Simulation summary

Y2Al in Pnma, r2SCAN structure, axes b < a < c by r²SCAN + SOC → mean Fermi velocity 2.80 ×10⁵ m/s
Sn2AuLi2 in I41/amd, r2SCAN structure by PBEsol → mean Fermi velocity 8.18 ×10⁵ m/s
GaIr5Mg2B2 in P4/mbm, r2SCAN structure by HSE06 → mean Fermi velocity 8.60 ×10⁵ m/s
Cd2PdSr in Cmcm, r2SCAN structure, axes a < c < b by LAK → mean Fermi velocity 6.62 ×10⁵ m/s
C15 Ni2Zr, r2SCAN structure by PBEsol (remark: the lattice has imaginary phonons at 295 K in one or more functionals) → mean Fermi velocity 2.65 ×10⁵ m/s
LaB2C2 in P4/mbm, r2SCAN structure by r2SCAN → mean Fermi velocity 7.78 ×10⁵ m/s
In3Sr in P63/mmc, r2SCAN structure by r²SCAN + SOC → mean Fermi velocity 7.21 ×10⁵ m/s
Pt2LaGe2 in P4/nmm, r2SCAN structure by r2SCAN → mean Fermi velocity 5.70 ×10⁵ m/s
BePd3 in Cmcm, r2SCAN structure, axes a < c < b by LAK → mean Fermi velocity 7.50 ×10⁵ m/s
SnLu3C in Pm-3m, r2SCAN structure by HSE06 → mean Fermi velocity 5.66 ×10⁵ m/s
Zr3As2 in Pnma, r2SCAN structure, axes b < c < a by r2SCAN → mean Fermi velocity 2.82 ×10⁵ m/s
YAuGe in P63mc, r2SCAN structure by HSE06 (remark: its Fermi surface is small, so slight doping could change this greatly) → mean Fermi velocity 4.76 ×10⁵ m/s
Mg3Pd in P63cm, r2SCAN structure by PBEsol → mean Fermi velocity 7.53 ×10⁵ m/s
Tl2PdSe2 in Pbam, r2SCAN structure, axes c < a < b by PBEsol (remark: without dispersion, so weakly bound layers or chains may lie too far apart; it has a gap, or nearly one, in some functional, so may be no metal) → mean Fermi velocity 3.44 ×10⁵ m/s
FeB-type NiY, r2SCAN structure, axes b < c < a by HSE06 → mean Fermi velocity 4.91 ×10⁵ m/s
WGe2 in Pnma, r2SCAN structure, axes b < a < c by PBEsol → mean Fermi velocity 3.88 ×10⁵ m/s
Sn6Nb6Y in P6/mmm, r2SCAN structure by r²SCAN + SOC → mean Fermi velocity 4.91 ×10⁵ m/s
hexagonal ZrBaSe3, r2SCAN structure by r2SCAN (remark: without dispersion, so weakly bound layers or chains may lie too far apart; its Fermi surface is small, so slight doping could change this greatly; it has a gap, or nearly one, in some functional, so may be no metal) → mean Fermi velocity 2.62 ×10⁵ m/s
Cd5Au3 in I4/mcm, r2SCAN structure by HSE06 → mean Fermi velocity 14.3 ×10⁵ m/s
LuIr2 in Fd-3m, r2SCAN structure by LAK → mean Fermi velocity 3.27 ×10⁵ m/s
NiScB4 in Pbam, r2SCAN structure, axes c < a < b by r2SCAN → mean Fermi velocity 3.83 ×10⁵ m/s
Ga3PdSr in Cmcm, r2SCAN structure, axes c < a < b by r²SCAN + SOC → mean Fermi velocity 7.15 ×10⁵ m/s
Pb5Sc6 in Ibam, r2SCAN structure, axes c < a < b by LAK → mean Fermi velocity 2.33 ×10⁵ m/s
C15 ZrMo2 in Fd-3m, r2SCAN structure by r2SCAN → mean Fermi velocity 6.35 ×10⁵ m/s
LaNiSb in P63/mmc, r2SCAN structure by r2SCAN → mean Fermi velocity 3.99 ×10⁵ m/s
InAuLu in P-62m, r2SCAN structure by HSE06 → mean Fermi velocity 7.84 ×10⁵ m/s
WYC2 in Pnma, r2SCAN structure, axes b < a < c by PBEsol → mean Fermi velocity 4.30 ×10⁵ m/s
Ni2La3B2N3 in I4/mmm, r2SCAN structure by LAK → mean Fermi velocity 5.31 ×10⁵ m/s
Ni12BaB6 in R-3m, r2SCAN structure by HSE06 → mean Fermi velocity 3.79 ×10⁵ m/s
CsCl-type LaTl in Pm-3m, r2SCAN structure by r2SCAN → mean Fermi velocity 6.31 ×10⁵ m/s
LuZn3 in Pnma, r2SCAN structure, axes b < a < c by r²SCAN + SOC → mean Fermi velocity 5.73 ×10⁵ m/s
theta-TaN in P-6m2, r2SCAN structure by r²SCAN + SOC (remark: its Fermi surface is small, so slight doping could change this greatly) → mean Fermi velocity 4.28 ×10⁵ m/s